DFT results

Formula, Symmetry, Case, Theory, Remark, Result
Ni2 Si1, Pnma, Ni self-interstitial (Ni_i), PBEsol + transition-state theory with r2SCAN vibrations, the same calculation in r2SCAN missed its lab check on diffusion in compounds; the path runs obliquely to this direction, log10 of the defect's own diffusion coefficient in cm²/s at 300 °C (along a) -4.9
the W vacancy on Si-terminated C11b WSi2(112), -, top atoms shifted to the lowest form found in the cut's own cell, r2SCAN + transition-state theory with r2SCAN vibrations, this method missed its lab check on pure metals' adatoms; its lowest form is Si vacancy plus W vacancy plus Si adatom; a lower path may exist; may depend on the cell's size; this form of the face wouldn't be stable in equilibrium, log10 of the defect's own diffusion coefficient in cm²/s at 300 °C (along [11-1]) -40.9